Calculated properties

According to DFT-r2SCAN, Ag (Fm-3m) (shear plane (110), shear direction [001], remaining stresses zero) has an Ag–Ag distance for the most elongated Ag–Ag neighbor pair under 0% shear strain of 2.903 Å, an Ag–Ag distance for the most elongated Ag–Ag neighbor pair under 1.4% shear strain of 2.918 Å, an Ag–Ag distance for the most elongated Ag–Ag neighbor pair under 3.5% shear strain of 2.942 Å, an Ag–Ag distance for the most elongated Ag–Ag neighbor pair under 7% shear strain of 2.984 Å, an Ag–Ag distance for the most elongated Ag–Ag neighbor pair under 10.5% shear strain of 3.031 Å and an Ag–Ag distance for the most elongated Ag–Ag neighbor pair under 14% shear strain of 3.082 Å.